DFT results

Compound & Case & Functional & Remark & E$_{seg}$ (layer 9 → layer 1), with that site's H released as ½ H$_{2}$(g), negative if favorable [eV] \\
\hline
H-covered Si(001)-2×1, strained by +1.5% in its plane & neutral Te atom on Si's site, 2.44 nm² cell & RPBE//r2SCAN+rVV10 & r2SCAN+rVV10 missed its lab check & -1.53 \\